DFT results

* amorphous In-Ga mixed oxide with a molar In-to-Ga ratio of 3:1, O atom (bonded to 3 In; 3.26 Å from the defect) at interstitial H (charge -1; as a hydroxyl; nearest metals In at 2.5 Å, In at 2.6 Å, In at 2.8 Å, In at 3.0 Å and In at 3.3 Å): LAK on r2SCAN geometries (remark: such values missed their lab check; a learned potential made the glass; it may ionize in a larger cell; metals trap two of the electrons, and in HSE06 such forms are almost never as stable as charge +1) NQCC C_Q for ¹⁷O 3.37 MHz
* amorphous In-Zn mixed oxide with a molar In-to-Zn ratio of 1:5, O atom (bonded to 3 Zn; to 4 Zn without the defect; 2.44 Å from the defect) at an O vacancy (charge 0; the missing O was bonded to 4 Zn; nearest metals Zn at 1.6 Å, Zn at 1.8 Å, Zn at 1.8 Å, Zn at 2.2 Å and Zn at 2.7 Å): LAK on r2SCAN geometries (remark: such values missed their lab check; a learned potential made the glass; it may ionize in a larger cell; the sign means little, as η is near 1) NQCC C_Q for ¹⁷O -2.77 MHz
* amorphous In-Ga-Zn oxide (In:Ga:Zn = 3:2:1), O atom (bonded to 1 In, 1 Ga and 2 Zn; to 1 Ga and 2 Zn without the defect; 3.30 Å from the defect) at interstitial H (charge -1; as a hydroxyl; nearest metals Ga at 2.4 Å, Ga at 2.5 Å, Zn at 2.5 Å, In at 2.7 Å and In at 2.7 Å): LAK on r2SCAN geometries (remark: such values missed their lab check; a learned potential made the glass; it may ionize in a larger cell; metals trap two of the electrons, and in HSE06 such forms are almost never as stable as charge +1) NQCC C_Q for ¹⁷O 2.55 MHz
* amorphous In-Zn mixed oxide with a molar In-to-Zn ratio of 2:1, O atom (bonded to 4 In; to 3 In without the defect; 2.52 Å from the defect) at an O vacancy holding two H (charge 0; as two H on metals; the missing O was bonded to 3 In and 1 Zn; nearest metals In at 2.0 Å, In at 2.1 Å, In at 2.4 Å, Zn at 2.7 Å and In at 3.3 Å): HSE06 on r2SCAN geometries (remark: such values missed their lab check; a learned potential made the glass) NQCC C_Q for ¹⁷O 2.82 MHz
* amorphous In-Zn mixed oxide with a molar In-to-Zn ratio of 1:1, O atom (bonded to 1 In and 2 Zn; 3.41 Å from the defect) at interstitial H (charge +1; as a hydroxyl; nearest metals Zn at 2.5 Å, Zn at 2.5 Å, In at 2.7 Å, In at 3.0 Å and In at 3.0 Å): LAK on r2SCAN geometries (remark: such values missed their lab check; a learned potential made the glass) NQCC C_Q for ¹⁷O -3.03 MHz
* amorphous In-Zn mixed oxide with a molar In-to-Zn ratio of 5:1, O atom (bonded to 4 In at 2.12 to 2.25 Å), pristine, quenched model 5: r2SCAN with semicore states (remark: such values missed their lab check; a learned potential made the glass) NQCC C_Q for ¹⁷O 2.28 MHz
* amorphous In-Zn mixed oxide with a molar In-to-Zn ratio of 1:3, O atom (bonded to 4 Zn; 3.94 Å from the defect) at an O vacancy holding one H (charge +1; as H on metal; the missing O was bonded to 4 Zn; nearest metals Zn at 1.9 Å, Zn at 2.0 Å, Zn at 2.0 Å, Zn at 3.0 Å and Zn at 3.5 Å): r2SCAN (remark: such values missed their lab check; a learned potential made the glass) NQCC C_Q for ¹⁷O -1.93 MHz, quadrupole asymmetry parameter η 0.53
* amorphous-phase Ga₂O₃, O atom (bonded to 3 Ga; to 4 Ga without the defect; 2.82 Å from the defect) at interstitial H (charge +1; as a hydroxyl; nearest metals Ga at 2.3 Å, Ga at 2.4 Å, Ga at 2.7 Å, Ga at 2.7 Å and Ga at 3.0 Å): HSE06 on r2SCAN geometries (remark: such values missed their lab check; a learned potential made the glass) NQCC C_Q for ¹⁷O 5.00 MHz
* amorphous Ga-Zn mixed oxide with a molar Ga-to-Zn ratio of 1:1, O atom (bonded to 2 Ga and 1 Zn; 3.05 Å from the defect) at an O vacancy (charge 0; the missing O was bonded to 1 Ga and 3 Zn; nearest metals Zn at 1.6 Å, Zn at 1.6 Å, Zn at 1.9 Å, Ga at 2.2 Å and Ga at 3.2 Å): LAK on r2SCAN geometries (remark: such values missed their lab check; a learned potential made the glass) NQCC C_Q for ¹⁷O 4.69 MHz
* amorphous In-Ga-Zn oxide (In:Ga:Zn = 1:3:6), O atom (bonded to 2 Ga and 1 Zn; 3.24 Å from the defect) at interstitial H (charge -1; as a hydroxyl; nearest metals Zn at 2.4 Å, In at 2.6 Å, Ga at 2.6 Å, Ga at 2.6 Å and Zn at 2.7 Å): r2SCAN (remark: such values missed their lab check; a learned potential made the glass; metals trap two of the electrons, and in HSE06 such forms are almost never as stable as charge +1) NQCC C_Q for ¹⁷O 5.62 MHz, quadrupole asymmetry parameter η 0.69
* amorphous Ga-Zn mixed oxide with a molar Ga-to-Zn ratio of 1:2, O atom (bonded to 3 Zn; 3.54 Å from the defect) at an O vacancy holding one H (charge +1; as H on metal; the missing O was bonded to 1 Ga and 2 Zn; nearest metals Ga at 1.8 Å, Zn at 1.9 Å, Zn at 2.4 Å, Zn at 3.3 Å and Zn at 3.4 Å): LAK on r2SCAN geometries (remark: such values missed their lab check; a learned potential made the glass) NQCC C_Q for ¹⁷O 4.15 MHz
* amorphous In-Ga oxide (In:Ga = 2:1), O atom (of a hydroxyl; neighbours Ga at 1.87 Å (which has 5 O), In at 2.16 Å (6 O); H at 0.994 Å; 0.99 Å from the defect) at interstitial H (charge -1; as a hydroxyl; nearest metals Ga at 2.4 Å, In at 2.6 Å, Ga at 2.8 Å, In at 3.0 Å and In at 3.1 Å): HSE06 on r2SCAN geometries (remark: such values missed their lab check; a learned potential made the glass; metals trap two of the electrons, and in HSE06 such forms are almost never as stable as charge +1) NQCC C_Q for ¹⁷O -5.04 MHz, quadrupole asymmetry parameter η 0.88
* amorphous phase of In-Ga-Zn-O with 2:3:1 cation stoichiometry, O atom (bonded to 2 In and 2 Ga at 1.90 to 2.30 Å), pristine, quenched model 6: r2SCAN with semicore states (remark: such values missed their lab check; a learned potential made the glass) NQCC C_Q for ¹⁷O 2.96 MHz
* non-crystalline InGaZnO₄ formed by cooling at 3 kelvin per picosecond, O atom (bonded to 2 In and 1 Ga; 3.47 Å from the defect) at interstitial H (charge +1; as a hydroxyl; nearest metals Ga at 2.4 Å, Zn at 2.5 Å, In at 2.9 Å, Zn at 3.0 Å and Ga at 3.3 Å): LAK on r2SCAN geometries (remark: such values missed their lab check; a learned potential made the glass) NQCC C_Q for ¹⁷O 3.57 MHz
* amorphous In-Ga-Zn oxide (In:Ga:Zn = 1:4:1), O atom (bonded to 1 In, 2 Ga and 1 Zn at 1.84 to 2.34 Å), defect-free, quenched sample 5: r2SCAN with semicore states (remark: such values missed their lab check; a learned potential made the glass) NQCC C_Q for ¹⁷O -2.57 MHz
* amorphous In-Ga mixed oxide with a molar In-to-Ga ratio of 1:1, O atom (bonded to 2 In and 1 Ga; 3.13 Å from the defect) at an O vacancy (charge 0; the missing O was bonded to 3 In and 1 Ga; nearest metals In at 1.6 Å, In at 2.0 Å, Ga at 2.4 Å, In at 2.4 Å and In at 3.7 Å): HSE06 on r2SCAN geometries (remark: such values missed their lab check; a learned potential made the glass) NQCC C_Q for ¹⁷O 4.93 MHz
* amorphous phase of In-Ga-Zn-O with 2:1:2 cation stoichiometry, O atom (bonded to 1 In, 1 Ga and 1 Zn; 2.83 Å from the defect) at an O vacancy holding one H (charge +1; as H on metal; the missing O was bonded to 1 In, 1 Ga and 1 Zn; nearest metals Ga at 1.9 Å, Zn at 2.2 Å, Zn at 2.7 Å, In at 3.0 Å and Ga at 3.7 Å): r2SCAN (remark: such values missed their lab check; a learned potential made the glass) NQCC C_Q for ¹⁷O 5.54 MHz, quadrupole asymmetry parameter η 0.51
* amorphous In-Ga-Zn oxide (In:Ga:Zn = 3:1:1), O atom (bonded to 3 In and 1 Zn at 1.96 to 2.36 Å), defect-free, quenched sample 5: r2SCAN with semicore states (remark: such values missed their lab check; a learned potential made the glass) NQCC C_Q for ¹⁷O -2.21 MHz
* amorphous phase of In-Ga-Zn-O with 10:1:1 cation stoichiometry, O atom (bonded to 3 In and 1 Ga; 2.98 Å from the defect) at interstitial H (charge +1; as a hydroxyl; nearest metals In at 2.6 Å, Ga at 2.7 Å, In at 2.7 Å, In at 3.3 Å and In at 3.4 Å): LAK on r2SCAN geometries (remark: such values missed their lab check; a learned potential made the glass; includes a lasting rearrangement of the glass) NQCC C_Q for ¹⁷O -1.58 MHz
* amorphous In-Zn mixed oxide with a molar In-to-Zn ratio of 1:2, O atom (bonded to 1 In and 3 Zn at 1.91 to 2.40 Å), pristine, quenched model 3: r2SCAN with semicore states (remark: such values missed their lab check; a learned potential made the glass) NQCC C_Q for ¹⁷O 3.08 MHz
* amorphous phase of In-Ga-Zn-O with 5:1:3 cation stoichiometry, O atom (bonded to 1 In, 2 Ga and 1 Zn; to 2 Ga and 1 Zn without the defect; 3.12 Å from the defect) at an O vacancy (charge +2; the missing O was bonded to 2 In and 1 Ga; nearest metals In at 1.4 Å, In at 2.5 Å, Zn at 2.9 Å, Ga at 3.0 Å and Zn at 3.3 Å): LAK on r2SCAN geometries (remark: such values missed their lab check; a learned potential made the glass; includes a lasting rearrangement of the glass) NQCC C_Q for ¹⁷O -2.14 MHz
* amorphous In-Ga-Zn oxide (In:Ga:Zn = 2:1:3), O atom (bonded to 1 In, 1 Ga and 2 Zn; 2.80 Å from the defect) at interstitial H (charge -1; as a hydroxyl; nearest metals Zn at 2.3 Å, Zn at 2.4 Å, Ga at 2.7 Å, Zn at 2.9 Å and Ga at 3.0 Å): LAK on r2SCAN geometries (remark: such values missed their lab check; a learned potential made the glass; it may ionize in a larger cell; metals trap two of the electrons, and in HSE06 such forms are almost never as stable as charge +1; the sign means little, as η is near 1) NQCC C_Q for ¹⁷O -3.11 MHz
* amorphous In-Ga mixed oxide with a molar In-to-Ga ratio of 1:5, O atom (bonded to 3 Ga; 1.66 Å from the defect) at an O vacancy with two H 4.0 and 5.8 Å away (charge +2; as one H on metal and a hydroxyl; the missing O was bonded to 3 Ga; the metals nearest to the vacant site are Ga at 2.1 Å, Ga at 2.2 Å, Ga at 2.6 Å, Ga at 2.8 Å and Ga at 3.0 Å): LAK on r2SCAN geometries (remark: such values missed their lab check; a learned potential made the glass; includes a lasting rearrangement of the glass) NQCC C_Q for ¹⁷O -3.43 MHz
* amorphous phase of In-Ga-Zn-O with 1:2:1 cation stoichiometry, O atom (bonded to 1 In and 2 Ga; 3.08 Å from the defect) at an O vacancy holding one H (charge -1; as H on metal; the missing O was bonded to 1 In, 1 Ga and 1 Zn; nearest metals Ga at 1.6 Å, Zn at 1.7 Å, In at 2.5 Å, Zn at 3.2 Å and Ga at 3.2 Å): r2SCAN (remark: such values missed their lab check; a learned potential made the glass; metals trap two of the electrons, and in HSE06 such forms are almost never as stable as charge +1) NQCC C_Q for ¹⁷O 5.87 MHz, quadrupole asymmetry parameter η 0.50